* Zr2Zn3Al (Pmm2): r2SCAN avg. Bader vol. (Zr) 15.9 Å^3, avg. Bader vol. (Zn) 18.9 Å^3, avg. Bader vol. (Al) 14.9 Å^3
* Zr6CoZn (I4/mmm): r2SCAN avg. Bader vol. (Zr) 20.5 Å^3, avg. Bader vol. (Co) 20.6 Å^3, avg. Bader vol. (Zn) 20.1 Å^3
* ZrNbZn17 (R3m): r2SCAN avg. Bader vol. (Zr) 16.5 Å^3, avg. Bader vol. (Nb) 18.2 Å^3, avg. Bader vol. (Zn) 14.2 Å^3
* Ba4PtAg3 (Pmm2): r2SCAN avg. Bader vol. (Ba) 32.0 Å^3, avg. Bader vol. (Pt) 37.2 Å^3, avg. Bader vol. (Ag) 36.6 Å^3
* La2NiNpS5 (Cmc21): r2SCAN avg. Bader vol. (La) 20.7 Å^3, avg. Bader vol. (Ni) 12.8 Å^3, avg. Bader vol. (Np) 20.1 Å^3, avg. Bader vol. (S) 25.4 Å^3
* Bi2Ge3Te6 (R3m): r2SCAN+rVV10 avg. Bader vol. (Bi) 26.9 Å^3, avg. Bader vol. (Ge) 21.8 Å^3, avg. Bader vol. (Te) 36.1 Å^3
* Ca3Ag4Au4 (Immm): r2SCAN avg. Bader vol. (Ca) 14.6 Å^3, avg. Bader vol. (Ag) 21.5 Å^3, avg. Bader vol. (Au) 28.8 Å^3
* CeSF (P4/nmm): r2SCAN avg. Bader vol. (Ce) 18.0 Å^3, avg. Bader vol. (S) 25.5 Å^3, avg. Bader vol. (F) 11.9 Å^3
* Hf4AuC2As (P-6m2): r2SCAN avg. Bader vol. (Hf) 12.7 Å^3, avg. Bader vol. (Au) 26.4 Å^3, avg. Bader vol. (C) 14.6 Å^3, avg. Bader vol. (As) 22.3 Å^3
* Sr2AuIn8 (P4/mmm): r2SCAN avg. Bader vol. (Sr) 19.1 Å^3, avg. Bader vol. (Au) 26.5 Å^3, avg. Bader vol. (In) 28.7 Å^3
* Ba2ZnIn3 (Cm): r2SCAN avg. Bader vol. (Ba) 29.8 Å^3, avg. Bader vol. (Zn) 25.7 Å^3, avg. Bader vol. (In) 33.6 Å^3
* melanothallite (Cu2OCl2): r2SCAN+U avg. Bader vol. (Cu) 11.7 Å^3, avg. Bader vol. (O) 11.4 Å^3, avg. Bader vol. (Cl) 26.7 Å^3
* Ni2V2O7 (P21/c): r2SCAN+U avg. Bader vol. (Ni) 8.6 Å^3, avg. Bader vol. (V) 7.5 Å^3, avg. Bader vol. (O) 13.2 Å^3
* YCo3Sn2 (P6/mmm): r2SCAN avg. Bader vol. (Y) 16.5 Å^3, avg. Bader vol. (Co) 16.3 Å^3, avg. Bader vol. (Sn) 19.8 Å^3
* CaMn(PO4)2 (P-3): r2SCAN+U avg. Bader vol. (Ca) 12.7 Å^3, avg. Bader vol. (Mn) 6.5 Å^3, avg. Bader vol. (P) 2.8 Å^3, avg. Bader vol. (O) 13.6 Å^3
* PbZnTi2O6 (C2/c): r2SCAN avg. Bader vol. (Pb) 22.8 Å^3, avg. Bader vol. (Zn) 11.6 Å^3, avg. Bader vol. (Ti) 7.9 Å^3, avg. Bader vol. (O) 16.1 Å^3
* MgPdCuZn (F-43m): r2SCAN avg. Bader vol. (Mg) 5.3 Å^3, avg. Bader vol. (Pd) 21.7 Å^3, avg. Bader vol. (Cu) 16.2 Å^3, avg. Bader vol. (Zn) 13.7 Å^3
* Zr2Pd4In3 (P-3m1): r2SCAN avg. Bader vol. (Zr) 14.4 Å^3, avg. Bader vol. (Pd) 20.1 Å^3, avg. Bader vol. (In) 18.9 Å^3
* Gd3(SeO3)4F (P63mc): r2SCAN avg. Bader vol. (Gd) 13.8 Å^3, avg. Bader vol. (Se) 18.2 Å^3, avg. Bader vol. (O) 14.8 Å^3, avg. Bader vol. (F) 12.7 Å^3
* KLiTe2 (Pnma): r2SCAN+rVV10 avg. Bader vol. (K) 22.1 Å^3, avg. Bader vol. (Li) 4.2 Å^3, avg. Bader vol. (Te) 50.5 Å^3
* Ca6Cu2Sn7 (C2/m): r2SCAN avg. Bader vol. (Ca) 15.5 Å^3, avg. Bader vol. (Cu) 18.3 Å^3, avg. Bader vol. (Sn) 38.5 Å^3
* Rb3CaAs2O6 (P-3m1): r2SCAN avg. Bader vol. (Rb) 25.7 Å^3, avg. Bader vol. (Ca) 11.9 Å^3, avg. Bader vol. (As) 21.2 Å^3, avg. Bader vol. (O) 16.6 Å^3
* Sr3Ag4Al4 (I-43m): r2SCAN avg. Bader vol. (Sr) 21.4 Å^3, avg. Bader vol. (Ag) 35.3 Å^3, avg. Bader vol. (Al) 15.5 Å^3
* TiNbFe4 (F-43m): r2SCAN avg. Bader vol. (Ti) 10.5 Å^3, avg. Bader vol. (Nb) 15.5 Å^3, avg. Bader vol. (Fe) 13.6 Å^3
* MnZrSe3 (P21/m): r2SCAN+rVV10 avg. Bader vol. (Mn) 12.3 Å^3, avg. Bader vol. (Zr) 13.4 Å^3, avg. Bader vol. (Se) 30.3 Å^3
* Ni2Te3O8 (C2/c): r2SCAN+U avg. Bader vol. (Ni) 9.2 Å^3, avg. Bader vol. (Te) 19.3 Å^3, avg. Bader vol. (O) 13.6 Å^3
* LiNpO2(PO4) (P-1): r2SCAN+U avg. Bader vol. (Li) 3.4 Å^3, avg. Bader vol. (Np) 14.9 Å^3, avg. Bader vol. (P) 2.8 Å^3, avg. Bader vol. (O) 16.3 Å^3
* KBiMgSe3 (P21/m): r2SCAN+rVV10 avg. Bader vol. (K) 22.1 Å^3, avg. Bader vol. (Bi) 24.4 Å^3, avg. Bader vol. (Mg) 6.5 Å^3, avg. Bader vol. (Se) 40.9 Å^3
* NiNbO4 (C2/m): r2SCAN+U avg. Bader vol. (Ni) 7.6 Å^3, avg. Bader vol. (Nb) 9.7 Å^3, avg. Bader vol. (O) 13.6 Å^3
* CoNi9Pt2 (P4/mmm): r2SCAN avg. Bader vol. (Co) 10.4 Å^3, avg. Bader vol. (Ni) 10.4 Å^3, avg. Bader vol. (Pt) 16.6 Å^3
* SrTiIr (P4/nmm): r2SCAN avg. Bader vol. (Sr) 24.3 Å^3, avg. Bader vol. (Ti) 11.0 Å^3, avg. Bader vol. (Ir) 42.2 Å^3
* CaPt5Sn2 (Immm): r2SCAN avg. Bader vol. (Ca) 13.9 Å^3, avg. Bader vol. (Pt) 21.3 Å^3, avg. Bader vol. (Sn) 17.0 Å^3